PET-OMat-S (machine-learned potential) gives BaCuAg2In (No. 107) an elastic constant C44 of 14.14 GPa, a highest zone-centre vibration of the computed cell of 147.9 cm⁻¹, a Poisson's ratio (Hill average) of 0.399, a longitudinal speed of sound in a polycrystal of 2.932 km/s, a transverse speed of sound in a polycrystal of 1.201 km/s and an elastic Debye temperature of 138.3 K.
PET-OMat-S (machine-learned potential) predicts that Zr4CoPt (No. 97) has an elastic constant C44 of 28.57 GPa, a Poisson's ratio (Hill average) of 0.430, a longitudinal speed of sound in a polycrystal of 4.114 km/s, a transverse speed of sound in a polycrystal of 1.443 km/s and an elastic Debye temperature of 181.5 K.